Calculated properties

r²SCAN predicts that ZrPt2Cu (Pmmn) has a crystallographic density D_x of 14.40 g cm⁻³, an E_compound − E_competing phases of -24 meV atom⁻¹, a cohesive energy E_c of 6.12 eV per atom and a DOS at E_F of 0.35 per eV per atom. r²SCAN gives scheelite-type erbium vanadate a crystallographic density D_x of 6.80 g cm⁻³ and an E_compound − E_competing phases of 23 meV atom⁻¹.